r2SCAN+rVV10 gives the reaction PH3(g) → PH2* + H* (dissociative adsorption) at two neighbouring top atoms (bare C and bare C) on 4H-SiC(000-1) with all other sites capped by H (0.98 nm² cell) a TS distance between the P and C atoms that become bonded of 1.74 angstrom, a TS distance between the H and C atoms that become bonded of 2.08 angstrom, a TS bond length of the P–H bond that is cleaved of 1.48 angstrom and a lower bound on the imaginary frequency of the transition state of 293 cm⁻¹.